When Cr3Si-type Zr3Hg is calculated with DFT (PBEsol), the νH is 0.263, the longitudinal wave speed cL in a polycrystal is 4.671 km/s, the polycrystalline shear wave velocity is 2.650 km/s and the Debye temperature from elastic constants is 318.0 K. When Pt2IrZn (Cmmm) is calculated with DFT (PBEsol), the νH is 0.313, the longitudinal wave speed cL in a polycrystal is 4.743 km/s, the polycrystalline shear wave velocity is 2.474 km/s and the Debye temperature from elastic constants is 339.5 K. We ran PBEsol0 on SrCaSn (F-43m) and found that its νH is 0.236, its longitudinal wave speed cL in a polycrystal is 4.049 km/s, its polycrystalline shear wave velocity is 2.381 km/s and its Debye temperature from elastic constants is 233.1 K. When SrGeCl6 (Fm-3m) is calculated with HISS, the νH is 0.344. We ran AM05 on La3SnO (Pm-3m) and found that its νH is 0.280, its longitudinal wave speed cL in a polycrystal is 4.174 km/s, its polycrystalline shear wave velocity is 2.308 km/s and its Debye temperature from elastic constants is 262.2 K. We ran HSE06 hybrid DFT on Sc6Al2NO (Fm-3m) and found that its νH is 0.189, its longitudinal wave speed cL in a polycrystal is 8.131 km/s, its polycrystalline shear wave velocity is 5.036 km/s and its Debye temperature from elastic constants is 645.1 K. When half-Heusler VRuSb (F-43m) is calculated with DFT (PBEsol), the νH is 0.371, the longitudinal wave speed cL in a polycrystal is 5.378 km/s, the polycrystalline shear wave velocity is 2.432 km/s and the Debye temperature from elastic constants is 313.0 K. We ran r2SCAN meta-GGA on W3Mo5 (Im-3m) and found that its νH is 0.288, its longitudinal wave speed cL in a polycrystal is 5.982 km/s, its polycrystalline shear wave velocity is 3.265 km/s and its Debye temperature from elastic constants is 431.9 K.